Computed values

KAgF₃(100) surface in Pnma, orthorhombic, 9.2 Å film
functional: r²SCAN
near-Fermi-level density of states (DOS, window half-width ≈ 0.2 eV): 0.242 states/eV per atom

AuAg5In2 in Pbam, neutral In vacancy, 32-atom cell, from the pure elements
functional: r²SCAN+D3(BJ)-ATM
formation energy: 1.00 eV

WTi₂VC₄, thin film exposing the (112̄0) face, about 8 Å thick, with Ta for the outermost Ti
functional: DFT-LDA
theoretical electronic band gap: 0.00 eV

Rh₃Al in P4/mbm, tetragonal, Pb at the Al position, 1 in 8
functional: MACE-MPA-0 (machine-learned potential)
substitution energy: 2.60 eV